Simulation summary

Crystal  Space group  System  Functional  non-4f unpaired-electron count for net charge +3  non-4f unpaired-electron count for net charge 0  non-4f unpaired-electron count for net charge -1
Dy2ZnS4  #62  Zn_Dy, Wyck. 4a, frac. coords. 0 0 0  r2SCAN with HSE06 band edges  0.00  1  0.00